Calculated properties

crystal; space group; case; method; remark; result
amorphous InGaZnO_x (In/Ga/Zn molar ratio 2/1/3); -; "Zn atom (bonded to 4 O; 2.37 Å from the defect) at interstitial H (charge -1; as a hydroxyl; nearest metals Zn at 2.3 Å, Zn at 2.4 Å, Zn at 2.5 Å, Zn at 2.6 Å and In at 2.8 Å)"; LAK on r²SCAN geometries; "such values missed their lab check; a learned potential made the glass; metals trap two of the electrons, and in HSE06 such forms are almost never as stable as charge +1; includes a lasting rearrangement of the glass"; ⁶⁷Zn quadrupole coupling constant (C_Q) 25.6 MHz
WS2; P63/mmc; 2H polytype, in shear on (10-10) along [-12-10], other stresses relaxed; r²SCAN+rVV10; -; "relative volume change at 1.4% shear strain 0.0 %; relative volume change at 3.5% shear strain 0.1 %; relative volume change at 7% shear strain 0.3 %; relative volume change at 10.5% shear strain 0.5 %"
bare monoclinic ZrO2(-111); -; "band of the Zr-O stretch of O bonded to Mo and Zr (mixed with the Mo-O stretch of O bonded to Mo and three Zr; Mo-Cl stretch of Cl bonded to Mo; one mode per cell) at the reacting site after the step MoO2Cl2 → MoO2Cl* + Cl*, 1.3 nm² cell"; PBEsol; "not checked against measurements; the product may have lower forms"; IR intensity per cell with the field normal to the surface 26 km/mol
(0001) surface of β-Si₃N₄ covered by 6.0 NH₂ and 6.0 NH per nm²; -; "reaction N-SiH2Cl* + NH3 + NH3 → N-SiH2(NH2)* + NH3·HCl (co-reactant's ligand exchange; following N-H* + SiH2Cl2 → N-SiH2Cl* + HCl; the grafted Si is bonded to one NH of the surface), 1.50 nm² cell"; r²SCAN+rVV10; not checked against measurements; "coadsorption energy of the two molecules prior to reaction (negative when bound) -0.67 eV; ΔE_rxn from the separated reactants to the adsorbed products, prior to desorption -0.63 eV"
Mg/Cu(111) (single adatom, B step, triangular microfacet); -; -; PBEsol; the same calculation in r2SCAN+rVV10 missed its lab check on barriers; "E_a for hopping on the upper terrace 0.023 eV; migration barrier along the step bottom, by hopping 0.177 eV; step-descent barrier by hopping, from the upper step edge 0.438 eV; ES barrier for descent by hopping, E_saddle(step) − E_saddle(terrace) 0.435 eV; exchange barrier for interlayer transport down the step, measured from the upper-edge site 0.310 eV; Ehrlich-Schwoebel (ES) barrier, exchange mechanism, as descent saddle minus terrace saddle 0.308 eV"
an As vacancy near the interface of Al2O3 on Ga-terminated GaAs(001); -; 7.6 Å into the GaAs from interface 1, the upper cation-terminated (001) face of GaAs against Al2O3, at a site bonded to 4 Ga; r²SCAN; "one site in one model; a metastable level in HSE06; the same calculation in HSE06 missed its lab check"; "thermodynamic charge-state transition energy (+1/0) from the valence band top of GaAs 0.46 eV; thermodynamic charge-state transition energy (0/-1) from the valence band top of GaAs 0.41 eV"
isolated I impurity on an outermost-layer site of the (100) surface of ferromagnetic Ni; -; I relaxes off the site; RPBE on rescaled rev-vdW-DF2 geometries; "the same calculation in rev-vdW-DF2 missed its lab check on pure metals; metastable, as the impurity lies lower away from the site"; "formation energy of substitutional I on the Ni site, with μ_I from gas-phase HI − ½ H₂ and μ_Ni from ferromagnetic bulk Ni -1.10 eV; segregation energy E_seg with respect to the same type of site at a depth of 5.2 Å (negative if this site is favoured) -3.77 eV"
N vacancy near the interface of SiO2 on Si3N4 (model 2); -; 1.2 Å into the amorphous Si3N4 from interface 2, at a site bonded to 3 Si; TASK; "one site in one model; the defect moves or rebonds away from this site; the same calculation in HSE06 missed its lab check"; effective U for charge state 0 -1.25 eV
a Ge dangling bond (backed by three Ge) near the interface of GeO2 on Ge(001); -; 1.5 Å into the Ge from interface 2, total charge 0, reaction: Ge-H + HF → Ge-F + H2; HISS; "one path at one site in one model; not checked against measurements"; "relative energy of the transition structure (zero: neutral passivated defect alone + gaseous HF) 1.98 eV; ΔE of the final state (reference: passivated site alone at q = 0 and free HF) 0.19 eV; reaction energy referenced to isolated reactants, with the products fully separated -0.06 eV"
clean GaN(0001) with N adatoms, strained by −1.5% in its plane; -; reaction 2 N (adatoms) → N2(g) (desorption of a group V dimer) at two adatoms in neighbouring hollows (bare N and bare N), not counting the cost of moving one adatom there from the 2×2 pattern, 1.02 nm² cell; HSE06-D3(BJ)//r²SCAN+rVV10; "not checked against measurements; a spin crossing wasn't calculated; a structure isn't fully relaxed; its electronic state is in doubt; the forward barrier counts from a state in which a bond has already changed; the path was followed in a higher electronic state"; transition-state energy relative to an intermediate 3.11 eV
reaction Ni(tmeda)Cl2* → Ni(tmeda)Cl* + Cl* on Al/Ni-terminated NiAl(110) precovered with 7.3 CH3 per nm²; -; 1.64 nm² cell, tmeda: tetramethylethylenediamine; rev-vdW-DF2; "this method missed its lab check on clean surfaces' barriers; only an estimate, as no saddle converged"; forward activation barrier from the adsorbed reactant 0.61 eV
monoclinic HfO₂; -; Mg substituting for Hf neighboring Nb substituting for Hf, charge 0, spin 1/2, about C1 symmetry, nucleus: O with 3 Hf at 2.03 to 2.16 Å, 2.88 Å from the atom with the most spin; HSE06; this charge is never the stable one; "¹⁷O principal hyperfine coupling constant (smallest in magnitude) 0.20 MHz; ¹⁷O A-tensor eigenvalue of intermediate magnitude 0.54 MHz; principal component of A(¹⁷O) with the largest absolute value -14.6 MHz; core contribution to the ¹⁷O Fermi contact term 4.07 MHz"
amorphous Al₂O₃ bearing F, in a rearranged configuration; -; recoil ejection of Al from the surface, kick along the outward normal to the Al atom, which has 3 Al-O and 1 Al-F bonds to the surface and lies 2.74 Å below the highest atom, 1.11 nm² cell at 0 K, one trajectory after a recoil of 20.64 eV; r²SCAN molecular dynamics; a learned potential made the glass; "magnetization integrated over the atomic spheres of the Al at 40.81 fs 0.00 Bohr magnetons; magnetization integrated over the atomic spheres of the Al at 48.31 fs 0.00 Bohr magnetons; magnetization integrated over the atomic spheres of the Al at 57.94 fs 0.00 Bohr magnetons; magnetization integrated over the atomic spheres of the Al at 68.18 fs 0.00 Bohr magnetons"
cubic NbC; Fm3̄m, no. 225; vacancy-assisted Mg migration, on Nb's site, paired with a vacancy of Nb, rich limits set by the pure elements or spontaneous vacancies, ignoring other compounds; optB86b-vdW on r²SCAN geometries; "the same calculation in r2SCAN missed its lab check; diffusion in real samples may be far faster"; "E_a for diffusion, equilibrium c_v, Nb-rich 8.68 eV; E_a for diffusion, equilibrium c_v, C-rich 8.55 eV"
isolated Co adatom on Mo(110) with 25% Ru in the top layer; -; -; r²SCAN+rVV10; "this method missed its lab check on metal adatoms; functionals disagree on its spin; the added element's arrangement is assumed"; adsorption energy relative to the free atom (negative = bound) -4.302 eV
InN; P63mc; wurtzite structure, in tension along [0001], other stresses relaxed; r²SCAN; -; deformation energy ΔE at 20% strain in tension 306.0 meV/atom